Calculated properties

Within r²SCAN, Ni3CuZn4 (I4/mmm) is found to have an enthalpy of formation of -0.21 eV/atom.
Within r²SCAN, Bi3SbO8 (P-1) is found to have an enthalpy of formation of -1.30 eV/atom.